## Ni3Si (space group Pm-3m), mode I cleavage on (100), L1₂ structure, cleaved between planes 1.73 Å apart, mixed Ni–Si termination on one face and pure Ni on the other
r2SCAN results
broken-bond density: 66.7 per nm²
P-wave modulus perpendicular to the plane: 360 GPa

## MoP (space group P-6m2), mode I cleavage on (10-10), WC-type lattice, fracture surfaces ending in P and Mo respectively, their top layers 1.87 Å apart in the bulk
r2SCAN results
broken-bond density: 19.4 per nm²
P-wave modulus perpendicular to the plane: 366 GPa